DFT results

## MoLa$_{2}$O$_{6}$ in No. 142, interstitial Mo (Mo$_{\mathrm{i}}$)
r2SCAN with HSE06 band edges results
unpaired electron number in the q = -1 state: 1

## Au$_{2}$SrO$_{4}$ in No. 88, Co incorporated on the Sr sublattice (Co$_{\mathrm{Sr}}$)
r2SCAN with HSE06 band edges results
full width at half maximum of the emission band at 300 K for electron capture at charge +1: 0.30 eV

## CaS, S vacancy migration, rock-salt, charge state +2
CCSD(T) embedded in RPA+ results
remark: not checked against measurements
single-hop diffusion barrier at the shortest hop distance of 4.03 Å: 2.02 eV

## double perovskite OsLa$_{2}$NaO$_{6}$ (010), terminated by O over O and La, from the bulk band edges
DFT-r2SCAN results
electron affinity (EA): 3.47 eV

## ordered In$_{0.5}$Al$_{0.5}$N in No. 33, N vacancy migration, ion charge: -3, path: the easiest
HSE06 on a learned potential's paths results
migration energy ΔE$_{m}$: 1.92 eV

## CdGeAsP in No. 24, Co incorporated on the Ge sublattice (Co$_{\mathrm{Ge}}$), in the growth that favours it most
r2SCAN with HSE06 band edges results
defect formation energy E^f for a mid-gap Fermi level: 2.20 eV

## SnGe$_{2}$O$_{6}$ (110) in No. 15, terminated by O over O and Sn
DFT-r2SCAN results
shift of the outer O atoms toward the vacuum, relative to the slab midplane: 0.17 Å

## ZnGeAsP in No. 9, Li incorporated on the Zn sublattice (Li$_{\mathrm{Zn}}$), in the growth that favours it most
r2SCAN with HSE06 band edges results
ΔE$_{f}$(q = 0) with the Fermi energy at the VBM: 1.02 eV
ΔE$_{f}$(q = -1) with the Fermi energy at the VBM: 1.05 eV

## Zn$_{2}$BaSi$_{2}$O$_{7}$ in No. 63, Si vacancy defect (Vac$_{\mathrm{Si}}$), in the growth that favours it most
r2SCAN with HSE06 band edges results
defect formation energy E^f for a mid-gap Fermi level: 5.26 eV

## Ca5Pt2 in C2/c, (001) surface, ending in half a plane of Ca over Ca and CaPt
DFT-r2SCAN results
workfunction: 2.79 eV

## D022 Pd$_{3}$V (112) in No. 139, terminated by Pd3V over Pd3V
DFT-r2SCAN results
sphere-integrated magnetisation of the outermost vanadium atoms: 2.04 μB

## corundum (Al$_{2}$O$_{3}$), N incorporated on the O sublattice adjacent to an Al vacancy defect (N$_{\mathrm{O}}$–Vac$_{\mathrm{Al}}$)
PBE0 results
remark: N_O–v_Al(+1) can rearrange into a lower defect; N_O–v_Al can rearrange into a lower defect; v_Al can rearrange into a lower defect
pair binding energy (N$_{\mathrm{O}}^{+1}$ + Vac$_{\mathrm{Al}}^{0}$ → (N$_{\mathrm{O}}$–Vac$_{\mathrm{Al}}$)$^{+1}$, positive if bound): 4.73 eV

## Ni3Mo2O8(SeO3) in P-1, (100) surface, ending in O over Ni, O, O and MoO, from the bulk band edges
DFT-HSE06 results
IP: 7.31 eV

## CrPdO$_{2}$ (10$\bar{1}$1) in No. 166, terminated by a half layer of Pd over O
DFT-r2SCAN results
shift of the outer Pd atoms toward the vacuum, relative to the slab midplane: -0.36 Å

## Ge2TeS in P21/m, (001) surface, ending in Te over Ge, from the bulk band edges
DFT-HSE06 results
electron affinity (EA): 3.94 eV

## SiC$_{2}$N$_{4}$ in No. 224, N vacancy defect (Vac$_{\mathrm{N}}$)
DFT-HSE06 results
remark: The perfect crystal gains by a distortion that a defect or a carrier set off in another calculation, so it is probably unstable at 0 K, and these numbers are for the undistorted form; From another starting structure this defect rearranged the whole cell, so a lower form exists, its energies are upper limits, and its levels may be wrong
E$_{ZPL}$ (hole capture, initial charge 0): 3.01 eV
relaxation energy for hole capture in charge state 0: 1.63 eV
mean phonon energy of the q → q + 1 hole-capture transition with q = 0: 133 meV
lower-bound Huang-Rhys factor for capture of a hole by the defect with charge 0: 12.3
classical nonradiative hole-trapping barrier (defect charge 0 before capture): 0.29 eV
emission maximum assuming radiative hole capture by a center of charge 0: 1.38 eV

## YI3 in R-3, (10-11) surface, ending in I over I and Y
r2SCAN+rVV10 results
calculated band gap at the surface: 2.83 eV

## PdLa$_{2}$BaO$_{5}$ (100) in No. 127, terminated by La over 2 O
DFT-r2SCAN results
calculated band gap at the surface: 2.41 eV

## GaPt$_{2}$Zr$_{2}$Sb in No. 122, O incorporated on the Sb sublattice (O$_{\mathrm{Sb}}$)
r2SCAN with HSE06 band edges results
remark: further charges may be stable
acceptor level (-1/0) above E$_{v}$: 0.41 eV
acceptor level (-1/0) below E$_{c}$: 0.99 eV
double acceptor level (-2/-1) above E$_{v}$: 0.99 eV
double acceptor level (-2/-1) below E$_{c}$: 0.41 eV
triple acceptor level (-3/-2) above E$_{v}$: 1.13 eV
triple acceptor level (-3/-2) below E$_{c}$: 0.27 eV

## CaCrO4 in I41/amd, (101) surface, ending in Ca over 2 O, from the bulk band edges
DFT-HSE06 results
IP: 6.87 eV

## SnN2Se2 in C2/m, (100) surface, ending in Se over N, from the bulk band edges
r2SCAN+rVV10 results
IP: 6.54 eV

## Ca(H$_{2}$PO$_{4}$)$_{2}$·H$_{2}$O (001) in No. 2, terminated by H over H and O, from the bulk band edges
r2SCAN+rVV10 results
electron affinity (EA): 1.42 eV

## CaTi2O4-type Al$_{2}$MgO$_{4}$, Al vacancy defect (Vac$_{\mathrm{Al}}$), in the growth that favours it most
r2SCAN with HSE06 band edges results
ΔE$_{f}$(q = +1) with the Fermi energy at the VBM: 4.13 eV
ΔE$_{f}$(q = -2) with the Fermi energy at the VBM: 7.31 eV
ΔE$_{f}$(q = -3) with the Fermi energy at the VBM: 10.25 eV

## Hg$_{2}$AgBS$_{4}$ in No. 31, S vacancy defect (Vac$_{\mathrm{S}}$), site 4b at 0.21 0.68 0.58, in the growth that favours it most
r2SCAN with HSE06 band edges results
remark: further charges may be stable
ΔE$_{f}$(q = +2) with the Fermi energy at the VBM: -1.08 eV
ΔE$_{f}$(q = 0) with the Fermi energy at the VBM: 0.34 eV
ΔE$_{f}$(q = -1) with the Fermi energy at the VBM: 2.38 eV
ΔE$_{f}$(q = -2) with the Fermi energy at the VBM: 3.95 eV